Calculated properties

beta-Ga₂O₃, defect pair of nitrogen substituting for oxygen and nitrogen substituting for oxygen, charge +2, on the O site with 3 Ga at 1.84 to 1.94 Å, atom: N with 1 N at 1.25 Å and 2 Ga at 1.99 to 2.18 Å, part of the defect by DFT (r2SCAN) -> N Bader charge q (ground state) -0.57 e
β-Si3N4 [P63/m], Ag on Si's site, charge -3 by DFT (r2SCAN) -> q_Bader(N) averaged over 3 atoms 2.1 Å from the defect center -2.17 e, Bader charge on a single N atom at 2.2 Å from the defect centre -2.19 e, q_Bader(Si) averaged over 2 atoms 2.9 Å from the defect center 3.08 e, q_Bader(Si) averaged over 2 atoms 3.0 Å from the defect center 3.08 e, Bader charge on a single N atom at 3.1 Å from the defect centre -2.32 e, q_Bader(Si) averaged over 2 atoms 3.1 Å from the defect center 3.09 e